- TiVO4 (Pmma, no. 51), (100) face, 3.8 Å thick film: HSE06 hybrid DFT (remark: doubtful: it includes the strain energy of another functional's geometry) surface energy 0.51 J/m²
- YCo4Sn2Ge4 (I-42m, no. 121), (001) face, 12.5 Å thick film: HSE06 hybrid DFT (remark: doubtful: it includes the strain energy of another functional's geometry) surface energy 1.46 J/m²